Task: estimate the r2SCAN+rVV10 result for one N atom on free-standing graphene with a divacancy whose 4 rim atoms each carry one H (TS geometry for crossing the membrane).
Answer: distance from the midplane of the sheet 1.05 Å, q_Bader(N) -0.72 e, N magnetic moment integrated in the PAW sphere 0.07 Bohr magnetons, distance from the guest N to the nearest H atom in the sheet 1.26 Å, distance from the guest N to the nearest C atom in the sheet 1.44 Å and maximum displacement d_max of any atom in the sheet 0.48 Å

Q: What does r2SCAN+rVV10 give for one V atom on a free-standing trigonal-prismatic (1H) MoTe2 monolayer lacking one Te atom in the upper face and the Te atom directly beneath it (saddle-point geometry for through-sheet diffusion)?
A: The distance from the sheet's mid-plane is 1.75 Å, the q_Bader(V) is 0.74 e, the m_Hirshfeld(V) is 2.06 Bohr magnetons, the net magnetic moment (spin) is 1 Bohr magnetons, the minimum V–Mo distance is 2.32 Å and the minimum V–Te distance is 2.73 Å.